First-principles data

C10H10CaO8S2 (P-1) by r2SCAN+rVV10 => 3p-projected electron count per S site in the occupied bands 1.5, normalized first moment of the occupied S 3p projected density of states about the VBM -7.16 eV
Cs2AlHF4 (P4/mmm) by DFT (r2SCAN) => volume per atom 20.7 A^3/atom
C4H12CuN10O8 (P21/c) by r2SCAN+rVV10 => CBM effective mass 11.00 m₀
Cs2SnBr4Cl2 (C2/m) by r2SCAN+rVV10 => CBM effective mass 0.66 m₀